Simulation summary

Compound & Space group & Method & Result \\
\hline
C$_3$H$_6$NSb & No. 15 & HSE06+D3(BJ) & calculated energy band gap 4.50 eV \\
RuCu$_3$Al$_3$ & No. 160 & PBEsol & V/N 13.3 Å³/atom \\